Compound	Case	Method	Te-Cl internuclear distance [Å]	Te-N internuclear distance [Å]	Cl–Te–N angle [°]
gaseous TeCl(NEt2)⁻	doublet, anion of: chloro(diethylamido)tellurium	ωB97X-D3(BJ)	2.791	2.078	161